TeSe$_{3}$O$_{9}$ (space group No. 9) by r2SCAN => strongest IR peak position 601 cm⁻¹, integrated molar absorption coefficient of the strongest IR band 1521 km/mol, total infrared absorption intensity 10461 km/mol, maximum polar LO phonon wavenumber 960 cm⁻¹
Ca$_{2}$HoTaO$_{6}$ (space group No. 14) by r2SCAN => strongest IR peak position 269 cm⁻¹, integrated molar absorption coefficient of the strongest IR band 1439 km/mol, total infrared absorption intensity 10836 km/mol, maximum polar LO phonon wavenumber 718 cm⁻¹
cadmium telluromolybdate (CdMoTeO$_{6}$) (space group No. 113) by r2SCAN+rVV10 and r2SCAN => strongest IR peak position 666 cm⁻¹, integrated molar absorption coefficient of the strongest IR band 1785 km/mol, total infrared absorption intensity 8652 km/mol, maximum polar LO phonon wavenumber 974 cm⁻¹
lanthanum copper oxyselenide (LaCuOSe) (space group No. 129) by r2SCAN => strongest IR peak position 301 cm⁻¹, integrated molar absorption coefficient of the strongest IR band 1409 km/mol, total infrared absorption intensity 2682 km/mol, maximum polar LO phonon wavenumber 541 cm⁻¹
NaEr(SO4)2 (space group P21/m) by r2SCAN => strongest IR peak position 1089 cm⁻¹, integrated molar absorption coefficient of the strongest IR band 1566 km/mol, total infrared absorption intensity 7140 km/mol, maximum polar LO phonon wavenumber 1314 cm⁻¹
BiMgO(AsO$_{4}$) (space group No. 2) by r2SCAN => strongest IR peak position 531 cm⁻¹, integrated molar absorption coefficient of the strongest IR band 751 km/mol, total infrared absorption intensity 5646 km/mol, maximum polar LO phonon wavenumber 899 cm⁻¹
Bi$_{4}$MnS$_{7}$ (space group No. 12) by r2SCAN and PBEsol+U => strongest IR peak position 71 cm⁻¹, integrated molar absorption coefficient of the strongest IR band 3834 km/mol, total infrared absorption intensity 10431 km/mol, maximum polar LO phonon wavenumber 305 cm⁻¹
TlCrMo$_{2}$O$_{8}$ (space group No. 62) by r2SCAN+U and HSE06 => strongest IR peak position 770 cm⁻¹, integrated molar absorption coefficient of the strongest IR band 3055 km/mol, total infrared absorption intensity 10856 km/mol, maximum polar LO phonon wavenumber 1007 cm⁻¹
tungsten dinitride (WN$_{2}$) (space group No. 227) by r2SCAN => strongest IR peak position 648 cm⁻¹, integrated molar absorption coefficient of the strongest IR band 29085 km/mol, total infrared absorption intensity 29119 km/mol, maximum polar LO phonon wavenumber 1076 cm⁻¹
AgZnF3 (space group Pm-3m) by r2SCAN => strongest IR peak position 158 cm⁻¹, integrated molar absorption coefficient of the strongest IR band 427 km/mol, total infrared absorption intensity 1059 km/mol, maximum polar LO phonon wavenumber 528 cm⁻¹
Ca3CoScO6 (space group R-3c) by r2SCAN+U => strongest IR peak position 372 cm⁻¹, integrated molar absorption coefficient of the strongest IR band 2129 km/mol, total infrared absorption intensity 7711 km/mol, maximum polar LO phonon wavenumber 674 cm⁻¹
NiFeGaO4 (space group P4122) by r2SCAN+U and HSE06 => strongest IR peak position 391 cm⁻¹, integrated molar absorption coefficient of the strongest IR band 1291 km/mol, total infrared absorption intensity 4840 km/mol, maximum polar LO phonon wavenumber 716 cm⁻¹
zinc sulfide (ZnS) (space group No. 156) by r2SCAN => strongest IR peak position 274 cm⁻¹, integrated molar absorption coefficient of the strongest IR band 345 km/mol, total infrared absorption intensity 535 km/mol, maximum polar LO phonon wavenumber 343 cm⁻¹; vs lab value: ZnS (cubic, F-43m): zone-centre LO phonon = 352 cm⁻¹ (300 K)
MgZn3Se4 (space group P-43m) by r2SCAN => strongest IR peak position 198 cm⁻¹, integrated molar absorption coefficient of the strongest IR band 582 km/mol, total infrared absorption intensity 1623 km/mol, maximum polar LO phonon wavenumber 319 cm⁻¹
SrYO(BO$_{3}$) (space group No. 62) by r2SCAN => strongest IR peak position 1184 cm⁻¹, integrated molar absorption coefficient of the strongest IR band 1230 km/mol, total infrared absorption intensity 5408 km/mol, maximum polar LO phonon wavenumber 1347 cm⁻¹
GaAlSeS (space group No. 156) by r2SCAN+rVV10 and r2SCAN => strongest IR peak position 363 cm⁻¹, integrated molar absorption coefficient of the strongest IR band 705 km/mol, total infrared absorption intensity 1053 km/mol, maximum polar LO phonon wavenumber 445 cm⁻¹
NiTiTaO$_{6}$ (space group No. 102) by r2SCAN+U and HSE06 => strongest IR peak position 558 cm⁻¹, integrated molar absorption coefficient of the strongest IR band 3223 km/mol, total infrared absorption intensity 13249 km/mol, maximum polar LO phonon wavenumber 798 cm⁻¹
BaSrBiSbO6 (space group P-1) by r2SCAN => strongest IR peak position 313 cm⁻¹, integrated molar absorption coefficient of the strongest IR band 888 km/mol, total infrared absorption intensity 10318 km/mol, maximum polar LO phonon wavenumber 659 cm⁻¹
Sc$_{3}$RhS$_{6}$ (space group No. 148) by r2SCAN => strongest IR peak position 316 cm⁻¹, integrated molar absorption coefficient of the strongest IR band 1598 km/mol, total infrared absorption intensity 6882 km/mol, maximum polar LO phonon wavenumber 375 cm⁻¹
AlCr$_{5}$Se$_{8}$ (space group No. 216) by r2SCAN and HSE06 => strongest IR peak position 322 cm⁻¹, integrated molar absorption coefficient of the strongest IR band 1680 km/mol, total infrared absorption intensity 2643 km/mol, maximum polar LO phonon wavenumber 335 cm⁻¹
MnCrAsO$_{6}$ (space group No. 102) by r2SCAN+U and HSE06 => strongest IR peak position 538 cm⁻¹, integrated molar absorption coefficient of the strongest IR band 2913 km/mol, total infrared absorption intensity 9574 km/mol, maximum polar LO phonon wavenumber 823 cm⁻¹
Ba$_{2}$BiNbO$_{6}$ (space group No. 12) by r2SCAN => strongest IR peak position 41 cm⁻¹, integrated molar absorption coefficient of the strongest IR band 3450 km/mol, total infrared absorption intensity 18451 km/mol, maximum polar LO phonon wavenumber 648 cm⁻¹
Fe9O10 (space group P-1) by r2SCAN+U and HSE06 => strongest IR peak position 289 cm⁻¹, integrated molar absorption coefficient of the strongest IR band 2366 km/mol, total infrared absorption intensity 13692 km/mol, maximum polar LO phonon wavenumber 596 cm⁻¹
ScGaO3 (space group C2/c) by r2SCAN => strongest IR peak position 379 cm⁻¹, integrated molar absorption coefficient of the strongest IR band 727 km/mol, total infrared absorption intensity 4266 km/mol, maximum polar LO phonon wavenumber 775 cm⁻¹
MoO(P2O7) (space group C2/m) by r2SCAN+rVV10 and r2SCAN => strongest IR peak position 929 cm⁻¹, integrated molar absorption coefficient of the strongest IR band 3380 km/mol, total infrared absorption intensity 15756 km/mol, maximum polar LO phonon wavenumber 1363 cm⁻¹
CdBeSe$_{2}$ (space group No. 33) by r2SCAN => strongest IR peak position 420 cm⁻¹, integrated molar absorption coefficient of the strongest IR band 264 km/mol, total infrared absorption intensity 1420 km/mol, maximum polar LO phonon wavenumber 517 cm⁻¹
PrMnGeO$_{5}$ (space group No. 2) by r2SCAN+U and HSE06 => strongest IR peak position 619 cm⁻¹, integrated molar absorption coefficient of the strongest IR band 1358 km/mol, total infrared absorption intensity 6303 km/mol, maximum polar LO phonon wavenumber 824 cm⁻¹
yttrium oxyorthogermanate (Y$_{2}$GeO$_{5}$) (space group No. 62) by r2SCAN => strongest IR peak position 330 cm⁻¹, integrated molar absorption coefficient of the strongest IR band 1558 km/mol, total infrared absorption intensity 6242 km/mol, maximum polar LO phonon wavenumber 839 cm⁻¹
yttrium metaphosphate (YP$_{3}$O$_{9}$) (space group No. 9) by r2SCAN => strongest IR peak position 1082 cm⁻¹, integrated molar absorption coefficient of the strongest IR band 1503 km/mol, total infrared absorption intensity 11058 km/mol, maximum polar LO phonon wavenumber 1327 cm⁻¹
Nd(OH)3 (space group P63/m) by r2SCAN => strongest IR peak position 146 cm⁻¹, integrated molar absorption coefficient of the strongest IR band 1280 km/mol, total infrared absorption intensity 2867 km/mol, maximum polar LO phonon wavenumber 3805 cm⁻¹
alpha-silver aluminate by r2SCAN => strongest IR peak position 481 cm⁻¹, integrated molar absorption coefficient of the strongest IR band 1655 km/mol, total infrared absorption intensity 2762 km/mol, maximum polar LO phonon wavenumber 820 cm⁻¹
Ba2SrAs2 (space group P21/c) by r2SCAN+rVV10 and r2SCAN => strongest IR peak position 122 cm⁻¹, integrated molar absorption coefficient of the strongest IR band 226 km/mol, total infrared absorption intensity 1151 km/mol, maximum polar LO phonon wavenumber 203 cm⁻¹